compound	case	method	remark	result
a-WO3 with 4.1 OH/nm² (W native oxide model)	reaction C5H13O3Si* + H2O → C5H14O3Si + OH* at a full inhibitor layer of trimethoxy(propyl)silane (bound by Si(nPr)(OMe)3 + H* → SiC5H13O2* + CH4O; 2.0 per nm²), 1.46 nm² cell, gas at 10 Pa	transition-state theory on ωB97M-V//r²SCAN+rVV10	r2SCAN+rVV10 missed its lab check on layers' densities and losses; a higher saddle may lie on the way; one patch of a glass that a learned potential made; with estimated vibrations	log10 of the net rate per site in s⁻¹, ignoring competing reactions (150 °C) -15.1; log10 of the net rate per site in s⁻¹, ignoring competing reactions (250 °C) -12.2; log10 of the net rate per site in s⁻¹, ignoring competing reactions (350 °C) -10.2; log10 of the net rate per site in s⁻¹, ignoring competing reactions (450 °C) -8.7
OH-terminated amorphous HfO2 (6.7 OH nm⁻²)	reaction O-H* + SiCl4 → O-SiCl3* + HCl, 1.19 nm² cell, gas at 10 Pa	transition-state theory on HSE06-D3(BJ)//r²SCAN+rVV10	r2SCAN+rVV10 missed its lab check on sticking probabilities; a lower path may exist; an adduct forms first, over the path's highest saddle; one patch of a glass that a learned potential made; the saddle may be that of another motion	log10 of the net rate per site in s⁻¹, ignoring competing reactions (150 °C) 2.8; log10 of the net rate per site in s⁻¹, ignoring competing reactions (250 °C) 2.4; log10 of the net rate per site in s⁻¹, ignoring competing reactions (350 °C) 2.1; log10 of the net rate per site in s⁻¹, ignoring competing reactions (450 °C) 2.0
clean Mo(110)	reaction [C4H7O]* + Ru(tmm)(CO)3 → [C4H7O]Ru(tmm)(CO)2* + CO (Ru(tmm)(CO)3 = tricarbonyl(trimethylenemethane)ruthenium) at a full inhibitor layer of butanal (bound by butanal → C4H7O* + ½ H2; 5.9 per nm²), less one molecule per cell,, 1.54 nm² cell, gas at 10 Pa	transition-state theory on r²SCAN+rVV10	not checked against measurements; from a constrained structure, not a true saddle; the final products' energy is unknown; with estimated vibrations	log10 of the net rate per site in s⁻¹, ignoring competing reactions (150 °C) -33.4; log10 of the net rate per site in s⁻¹, ignoring competing reactions (250 °C) -27.6; log10 of the net rate per site in s⁻¹, ignoring competing reactions (350 °C) -23.6
OH-terminated amorphous Al2O3 (7.2 OH nm⁻²)	reaction MoCl5 → MoCl4* + Cl* at a full inhibitor layer of FC6H4NH2 (bound by FC6H4NH2 + OH* → C6H5NF* + H2O; 3.6 per nm²), less one molecule per cell,, 1.11 nm² cell, gas at 10 Pa	transition-state theory on optB88-vdW//r²SCAN+rVV10	not checked against measurements; an unconfirmed saddle; in the adsorbed product the ligand only bridges to the surface; one patch of a glass that a learned potential made; the product can fall back, so it assumes a further step that takes 1 s; the slab has a lower form; with estimated vibrations	log10 of the net rate per site in s⁻¹, ignoring competing reactions (250 °C) -2.0; log10 of the net rate per site in s⁻¹, ignoring competing reactions (400 °C) -4.7; log10 of the net rate per site in s⁻¹, ignoring competing reactions (550 °C) -6.3
TiN(111), with a full layer of O in the places of the next N, and H on one O in three	reaction O-H* + Ru(tmm)(CO)3 → O-Ru(CO)3(tmm·H)* (Ru(tmm)(CO)3 = tricarbonyl(trimethylenemethane)ruthenium) at a full inhibitor layer of 3-hexyne (bound by hexyne + H* → C6H11*; 3.1 per nm²), less one molecule per cell,, 1.62 nm² cell, gas at 10 Pa	transition-state theory on optB88-vdW//r²SCAN+rVV10	not checked against measurements; from a constrained structure, not a true saddle; the final products' energy is unknown; with estimated vibrations	log10 of the net rate per site in s⁻¹, ignoring competing reactions (150 °C) -30.8; log10 of the net rate per site in s⁻¹, ignoring competing reactions (250 °C) -25.0; log10 of the net rate per site in s⁻¹, ignoring competing reactions (350 °C) -21.0
bare (001) face of TiSi2 in the C54 structure (Strukturbericht notation)	reaction [C4H9O3P]H* + Hf(NMe2)4 → [C4H9O3P]Hf(NMe2)3* + HNMe2 (Hf(NMe2)4 = tetrakis(dimethylamido)hafnium) at a full inhibitor layer of butylphosphonic acid (bound by BuPO3H2 → PC4H10O3* + H*; 3.8 per nm²), less one molecule per cell,, 1.57 nm² cell, gas at 10 Pa	transition-state theory on rev-vdW-DF2//r²SCAN+rVV10	not checked against measurements; a chelated product may be lower; from a constrained structure, not a true saddle; the slab has a lower form; the true top may be higher; with estimated vibrations	log10 of the net rate per site in s⁻¹, ignoring competing reactions (150 °C) -3.0; log10 of the net rate per site in s⁻¹, ignoring competing reactions (250 °C) -3.8; log10 of the net rate per site in s⁻¹, ignoring competing reactions (350 °C) -4.4
amorphous SiO2 with 4.1 OH per nm²	reaction [C8H18O3P]* + Mo(CO)6 → [C8H18O3P]Mo(CO)5* + CO at a full inhibitor layer of octylphosphonic acid (bound by OctPO3H2 + OH* → PC8H18O3* + H2O; 4.1 per nm²), 1.45 nm² cell, gas at 10 Pa	transition-state theory on optB88-vdW//r²SCAN+rVV10	not checked against measurements; a higher saddle may lie on the way; one patch of a glass that a learned potential made; the slab has a lower form; with estimated vibrations	log10 of the net rate per site in s⁻¹, ignoring competing reactions (150 °C) -31.7; log10 of the net rate per site in s⁻¹, ignoring competing reactions (250 °C) -25.7; log10 of the net rate per site in s⁻¹, ignoring competing reactions (350 °C) -21.6
Cu2O(100) model of the Cu native oxide, with 5.6 bridging OH sites per nm²	reaction O-H* + HfCl4 → O-HfCl3* + HCl at a full inhibitor layer of acetylacetone (enol) (bound by Hacac + OH* → C5H7O2* + H2O; 2.8 per nm²), less one molecule per cell,, 1.43 nm² cell, gas at 10 Pa	transition-state theory on optB88-vdW//r²SCAN+rVV10	not checked against measurements; the inhibitors move aside, over an unknown barrier; with estimated vibrations	log10 of the net rate per site in s⁻¹, ignoring competing reactions (150 °C) -0.1; log10 of the net rate per site in s⁻¹, ignoring competing reactions (250 °C) 2.4; log10 of the net rate per site in s⁻¹, ignoring competing reactions (350 °C) 3.8
amorphous Si2N2O slab bearing NH2 (1.7 nm⁻²), OH (3.4 nm⁻²) and NH (3.4 nm⁻²)	reaction O-H* + Hf(OtBu)4 → O-Hf(OtBu)3* + tBuOH (Hf(OtBu)4 = tetrakis(tert-butoxo)hafnium), 1.18 nm² cell, gas at 10 Pa	transition-state theory on rev-vdW-DF2//r²SCAN+rVV10	this method missed its lab check on sticking probabilities; a lower, reacted state exists; crowded by its periodic images; its edge-sharing tetrahedra may be unusually reactive; one patch of a glass that a learned potential made; the slab has a lower form	log10 of the net rate per site in s⁻¹, ignoring competing reactions (150 °C) 2.4; log10 of the net rate per site in s⁻¹, ignoring competing reactions (250 °C) 0.8; log10 of the net rate per site in s⁻¹, ignoring competing reactions (350 °C) -0.3; log10 of the net rate per site in s⁻¹, ignoring competing reactions (450 °C) -1.1
clean Ru(10-10)	reaction Hf(NMe2)4 → Hf(NMe2)3* + NMe2* (Hf(NMe2)4 = tetrakis(dimethylamido)hafnium) at a full inhibitor layer of (dimethylamino)trimethylsilane (bound by SiMe3(NMe2) → SiC5H14N* + ½ H2; 2.2 per nm²), 0.92 nm² cell, gas at 10 Pa	transition-state theory on optB88-vdW//r²SCAN+rVV10	not checked against measurements; an unconfirmed saddle; crowded by its periodic images; its electronic state is in doubt; r2SCAN+rVV10's magnetism here may be an artefact; the inhibitors move aside, over an unknown barrier; the product can fall back, so it assumes a further step that takes 1 s; with estimated vibrations	log10 of the net rate per site in s⁻¹, ignoring competing reactions (150 °C) -28.8; log10 of the net rate per site in s⁻¹, ignoring competing reactions (250 °C) -26.7; log10 of the net rate per site in s⁻¹, ignoring competing reactions (350 °C) -25.6
clean W(110)	reaction C2H5S* + H2O → EtSH + OH* at a full inhibitor layer of ethanethiol (bound by EtSH → C2H5S* + ½ H2; 6.1 per nm²), 1.48 nm² cell, gas at 10 Pa	transition-state theory on rev-vdW-DF2//r²SCAN+rVV10	r2SCAN+rVV10 missed its lab check on layers' densities and losses; the loss may only thin the layer	log10 of the net rate per site in s⁻¹, ignoring competing reactions (150 °C) -11.0; log10 of the net rate per site in s⁻¹, ignoring competing reactions (250 °C) -7.9; log10 of the net rate per site in s⁻¹, ignoring competing reactions (350 °C) -5.8; log10 of the net rate per site in s⁻¹, ignoring competing reactions (450 °C) -4.3
Cl-terminated Si0.5Ge0.5(100)-(2×1) (one Cl per dimer atom)	reaction Si3H8 → SiH(SiH3)2* + H*, 1.22 nm² cell, gas at 10 Pa	transition-state theory on optB88-vdW//r²SCAN+rVV10	r2SCAN+rVV10 missed its lab check on sticking probabilities; one random arrangement of the alloy; the product can fall back, so it assumes a further step that takes 1 s; with estimated vibrations	log10 of the net rate per site in s⁻¹, ignoring competing reactions (150 °C) -15.5; log10 of the net rate per site in s⁻¹, ignoring competing reactions (250 °C) -15.0; log10 of the net rate per site in s⁻¹, ignoring competing reactions (350 °C) -14.9; log10 of the net rate per site in s⁻¹, ignoring competing reactions (450 °C) -14.8
clean Cu(100)	reaction MoCl5 → MoCl4* + Cl* at a full inhibitor layer of aniline (bound by aniline → C6H6N* + ½ H2; 3.9 per nm²), 1.01 nm² cell, gas at 10 Pa	transition-state theory on rev-vdW-DF2//r²SCAN+rVV10	not checked against measurements; from a constrained structure, not a true saddle; the adsorbed precursor is ionized, so this holds only at about one per cell; the inhibitors move aside, over an unknown barrier; the product can fall back, so it assumes a further step that takes 1 s; the top may be a constrained point on the way into the layer; with estimated vibrations	log10 of the net rate per site in s⁻¹, ignoring competing reactions (250 °C) -5.6; log10 of the net rate per site in s⁻¹, ignoring competing reactions (400 °C) -4.8; log10 of the net rate per site in s⁻¹, ignoring competing reactions (550 °C) -6.1
amorphous Si3N4 surface with 4.3 NH2 nm⁻² and 4.3 NH nm⁻²	reaction N-H* + Ru(EtCp)2 → N-Ru(EtCp)* + EtCpH (Ru(EtCp)2 = bis(ethylcyclopentadienyl)ruthenium) at a full inhibitor layer of phenol (bound by phenol → C6H5O* + H*; 1.7 per nm²), less one molecule per cell,, 1.16 nm² cell, gas at 10 Pa	transition-state theory on ωB97M-V//r²SCAN+rVV10	not checked against measurements; an unconfirmed saddle; its edge-sharing tetrahedra may be unusually reactive; one patch of a glass that a learned potential made; the slab has a lower form; with estimated vibrations	log10 of the net rate per site in s⁻¹, ignoring competing reactions (150 °C) -22.1; log10 of the net rate per site in s⁻¹, ignoring competing reactions (250 °C) -16.5; log10 of the net rate per site in s⁻¹, ignoring competing reactions (350 °C) -13.7
amorphous MoO3 with 4.1 OH per nm² (a model of molybdenum's native oxide), carrying the product of Ru(dmbd)(CO)3 → Ru(dmbd)(CO)2* + CO	reaction Ru(dmbd)(CO)2* + H2 → Ru(dmbd)(CO)2(H2) (which leaves the surface), 1.46 nm² cell, gas at 10 Pa	transition-state theory on optB88-vdW//r²SCAN+rVV10	not checked against measurements; a lower path may exist; a spin crossing wasn't calculated; a structure isn't fully relaxed; its electronic state is in doubt; no saddle was found; one patch of a glass that a learned potential made; the precursor's own reaction is doubtful	log10 of the net rate per site in s⁻¹, ignoring competing reactions (150 °C) -11.3; log10 of the net rate per site in s⁻¹, ignoring competing reactions (250 °C) -7.7; log10 of the net rate per site in s⁻¹, ignoring competing reactions (350 °C) -5.3; log10 of the net rate per site in s⁻¹, ignoring competing reactions (450 °C) -3.6
wurtzite CoO(0001) with 5.7 bridging OH per nm² (a model of native cobalt oxide)	reaction C2H5O* + H2 → EtOH + H* at a full inhibitor layer of ethanol (bound by EtOH + OH* → C2H5O* + H2O; 5.7 per nm²), 1.40 nm² cell, gas at 10 Pa	transition-state theory on rev-vdW-DF2//r²SCAN+rVV10	r2SCAN+rVV10 missed its lab check on layers' densities and losses; includes a rearrangement of the surface; the loss may only thin the layer; the reference surface relaxed to a lower form; this method nearly closes the oxide's gap	log10 of the net rate per site in s⁻¹, ignoring competing reactions (150 °C) -3.3; log10 of the net rate per site in s⁻¹, ignoring competing reactions (250 °C) -2.1; log10 of the net rate per site in s⁻¹, ignoring competing reactions (350 °C) -1.3; log10 of the net rate per site in s⁻¹, ignoring competing reactions (450 °C) -0.8
disordered RuO2 layer on Ru(0001), with 3.8 OH per nm² (a model of ruthenium's native oxide)	reaction O-H* + Hf(NMe2)4 → O-Hf(NMe2)3* + HNMe2 (Hf(NMe2)4 = tetrakis(dimethylamido)hafnium) at a full inhibitor layer of butanethiol (bound by BuSH + OH* → C4H9S* + H2O; 3.8 per nm²), less one molecule per cell,, 1.57 nm² cell, gas at 10 Pa	transition-state theory on rev-vdW-DF2//r²SCAN+rVV10	not checked against measurements; an unconfirmed saddle; its electronic state is in doubt; one patch of a glass that a learned potential made; the reference layer relaxed to a lower form; the separated products may be too high; with estimated vibrations	log10 of the net rate per site in s⁻¹, ignoring competing reactions (150 °C) -9.8; log10 of the net rate per site in s⁻¹, ignoring competing reactions (250 °C) -8.9; log10 of the net rate per site in s⁻¹, ignoring competing reactions (350 °C) -8.3
distorted bare cubic TaN(100) surface	reaction HfCp2Cl2 → Hf(C5H5)2Cl* + Cl* (HfCp2Cl2 = dichlorobis(cyclopentadienyl)hafnium), 1.54 nm² cell, gas at 10 Pa	transition-state theory on rev-vdW-DF2//r²SCAN+rVV10	this method missed its lab check on sticking probabilities; a structure isn't fully relaxed; its electronic state is in doubt; the ideal slab's distortion is peculiar to this cell; the product can fall back, so it assumes a further step that takes 1 s	log10 of the net rate per site in s⁻¹, ignoring competing reactions (150 °C) 2.5; log10 of the net rate per site in s⁻¹, ignoring competing reactions (250 °C) 2.1; log10 of the net rate per site in s⁻¹, ignoring competing reactions (350 °C) 1.7; log10 of the net rate per site in s⁻¹, ignoring competing reactions (450 °C) 1.3
clean Ir(111)	reaction MoCl5 → MoCl4* + Cl* at a full inhibitor layer of (dimethylamino)trimethylsilane (bound by SiMe3(NMe2) → SiC5H14N* + ½ H2; 1.9 per nm²), 1.59 nm² cell, gas at 10 Pa	transition-state theory on rev-vdW-DF2//r²SCAN+rVV10	not checked against measurements; from a constrained structure, not a true saddle; the adsorbed precursor is ionized, so this holds only at about one per cell; the inhibitors move aside, over an unknown barrier; the product can fall back, so it assumes a further step that takes 1 s; the rate leaves out the wait in a deeper state, so may be far too fast; the top may be a constrained point on the way into the layer; the top may be too high; with estimated vibrations	log10 of the net rate per site in s⁻¹, ignoring competing reactions (250 °C) 0.7
Si(100) (2×1) reconstructed surface with every dimer atom capped by one H	reaction Si-H* + Hf(OiPr)4 → Si-Hf(OiPr)3* + iPrOH (Hf(OiPr)4 = tetraisopropoxohafnium), 2.36 nm² cell, gas at 10 Pa	transition-state theory on HSE06-D3(BJ)//r²SCAN+rVV10	r2SCAN+rVV10 missed its lab check on sticking probabilities; with estimated vibrations	log10 of the net rate per site in s⁻¹, ignoring competing reactions (150 °C) -5.1; log10 of the net rate per site in s⁻¹, ignoring competing reactions (250 °C) -4.7; log10 of the net rate per site in s⁻¹, ignoring competing reactions (350 °C) -4.4; log10 of the net rate per site in s⁻¹, ignoring competing reactions (450 °C) -4.2
clean Co(0001)	reaction [C4H7O]* + Ru(tmm)(CO)3 → [C4H7O]Ru(tmm)(CO)2* + CO (Ru(tmm)(CO)3 = tricarbonyl(trimethylenemethane)ruthenium) at a full inhibitor layer of butanal (bound by butanal → C4H7O* + ½ H2; 6.1 per nm²), 1.47 nm² cell, gas at 10 Pa	transition-state theory on rev-vdW-DF2//r²SCAN+rVV10	not checked against measurements; from a constrained structure, not a true saddle; the final products' energy is unknown; with estimated vibrations	log10 of the net rate per site in s⁻¹, ignoring competing reactions (150 °C) -74.0; log10 of the net rate per site in s⁻¹, ignoring competing reactions (250 °C) -60.1; log10 of the net rate per site in s⁻¹, ignoring competing reactions (350 °C) -50.6
amorphous TiO2 with 4.1 OH per square nanometre, following O-H* + MoO2Br2 → O-MoO2Br* + HBr	reaction MoO2Br* + H2 → MoHOBr(OH)*, 1.46 nm² cell, gas at 10 Pa	transition-state theory on HSE06-D3(BJ)//r²SCAN+rVV10	not checked against measurements; one patch of a glass that a learned potential made; the precursor's own reaction is doubtful; the product can fall back, so it assumes a further step that takes 1 s; with estimated vibrations	log10 of the net rate per site in s⁻¹, ignoring competing reactions (150 °C) -16.7; log10 of the net rate per site in s⁻¹, ignoring competing reactions (250 °C) -13.1; log10 of the net rate per site in s⁻¹, ignoring competing reactions (350 °C) -11.6; log10 of the net rate per site in s⁻¹, ignoring competing reactions (450 °C) -11.6
bare NiSi(010), in the setting Pnma, whose b is the shortest axis	reaction MoO2Cl2 → MoO2Cl* + Cl* at a full inhibitor layer of butanethiol (bound by BuSH → C4H9S* + H*; 4.4 per nm²), less one molecule per cell,, 1.13 nm² cell, gas at 10 Pa	transition-state theory on rev-vdW-DF2//r²SCAN+rVV10	not checked against measurements; from a constrained structure, not a true saddle; the reference layer relaxed to a lower form; the slab has a lower form; the top may be a constrained point on the way into the layer; with estimated vibrations	log10 of the net rate per site in s⁻¹, ignoring competing reactions (250 °C) 1.5; log10 of the net rate per site in s⁻¹, ignoring competing reactions (400 °C) 1.1; log10 of the net rate per site in s⁻¹, ignoring competing reactions (550 °C) -0.5